Formula & Symmetry & System & Theory & Remark & Result \\
\hline
In$_4$NAs$_3$ & #156 & under uniaxial strain of +3% in the [0001] direction, other dimensions fixed & v2-sregTM & - & DOS within ~0.2 eV of E$_F$ 0.106 states/eV per atom \\
AuAgSn4 & Imma & - & PET-OMat-S (machine-learned potential) & doubtful: it relaxed to a cell whose proportions differ from the given one's by over 8% & bulk modulus B$_0$ 52 GPa \\
Rb$_2$GeClBr$_5$ & #107 & - & PBEsol & - & mean atomic volume 30.8 Å³ per atom \\
HfFeNiSi2 & Cccm & - & PBEsol & - & mean atomic volume 13.2 Å³ per atom \\